Calculated properties

When the reaction O-GaEt2* + H2O2 → O-GaEt(OOH)* + C2H6 (co-reactant's ligand exchange; following O-H* + GaEt3 → O-GaEt2* + C2H6; the grafted Ga is bonded to one O and one OH of the surface) on OH-terminated α-cristobalite SiO2(101) with 4.9 OH nm⁻² as single silanols (slab area 1.63 nm² per cell) is calculated with RPBE//r²SCAN+rVV10 (remark: not checked against measurements; includes a rearrangement of the surface), the binding energy of the reactant to the surface (negative if bound) is -0.38 eV. When the etch step (*Si)(*SiH)2Si• + CH3F(g) → (*Si)(*SiH)2SiF + CH3(g) (the dangling bond taking F from CH3F) on Si(110) with a monolayer of H (one on each outermost Si atom) (supercell cross-section 1.25 nm²) is calculated with HSE06-D3(BJ)//r²SCAN+rVV10 with a CCSD(T) cluster correction (remark: not checked against measurements), the adsorption energy ΔE_ads of the unreacted species (more negative = more strongly bound) is -0.14 eV, the E_rxn (non-interacting products minus non-interacting reactants) is -0.97 eV, the reaction energy from separated reactants to adsorbed products is -1.10 eV and the energy required to desorb the volatile reaction product is 0.13 eV. When the etch step (*N)SiF3 + CH3F(g) → *N(CH3) + SiF4(g) (CH3F breaking the last Si-N back bond; once the site has reacted with 2 HF) on β-Si3N4(0001) with 6.0 F and 6.0 NH per nm² (1.50 nm² cell) is calculated with r²SCAN+rVV10 (remark: not checked against measurements), the adsorption energy ΔE_ads of the unreacted species (more negative = more strongly bound) is -0.45 eV, the E_rxn (non-interacting products minus non-interacting reactants) is -0.73 eV, the reaction energy from separated reactants to adsorbed products is -1.11 eV and the energy required to desorb the volatile reaction product is 0.38 eV. We ran HSE06-D3(BJ)//r²SCAN+rVV10 on the reaction Ge-H* + AlMe3 → Ge-AlMe2* + CH4 (ligand exchange on a hydrogen-ended surface) on Ge(111):H with one H bonded to each outermost Ge (periodic surface cell, 1.25 nm²) (remark: not checked against measurements) and found that its E_ads of the unreacted molecule (negative = bound) is -0.60 eV, its reaction energy with both reactants and products at infinite separation is -1.07 eV, its reaction energy from separated reactants to adsorbed products, before desorption is -1.28 eV and its energy needed to release the adsorbed product into the gas phase is 0.21 eV.